{"formula": "cubic Cr₄SnS₈", "sg": "F4̄3m, #216", "xc": "GGA-PBEsol", "net spin moment [μB/atom]": 0.88}